Simulation summary

## the reaction MoI4* → MoI3* + I* on Mo(110) precovered with 3.6 C2H5 per nm², 1.12 nm² cell
rev-vdW-DF2 results
remark: this method missed its lab check on clean surfaces' barriers; the barrier may be too high, as the path starts above the reactants' lowest state; the saddle has no imaginary mode on a rigid slab; the layer rearranges into a higher form than its reference, and a lower one may exist
energy of the activated complex relative to the reactant in the gas phase: -4.93 eV

## H₂O* → OH* + H* on Ru(0001) precovered with 6.9 CH₃/nm², 1.02 nm² cell
r2SCAN+rVV10//rev-vdW-DF2 results
remark: the same calculation in rev-vdW-DF2 missed its lab check on clean surfaces' barriers; any barrier to entering the layer is left out
energy of the activated complex relative to the reactant in the gas phase: 0.13 eV

## reaction Rh(MeCp)(chd)* → Rh(MeCp)* + chd* on Rh(211) precovered with 11.2 H per nm², 1.78 nm² cell, chd: 1,3-cyclohexadiene
RPBE//rev-vdW-DF2 results
remark: DFT didn't follow the whole path; an earlier saddle may be higher
energy of the activated complex relative to the reactant in the gas phase: 1.86 eV

## the reaction HCOOH* → CHOH* + O* on Ir(211) precovered with 1.6 (EtCp) per nm², 1.82 nm² cell
optB88-vdW//rev-vdW-DF2 results
remark: the same calculation in rev-vdW-DF2 missed its lab check on clean surfaces' barriers; any barrier to entering the layer is left out
energy of the activated complex relative to the reactant in the gas phase: -0.47 eV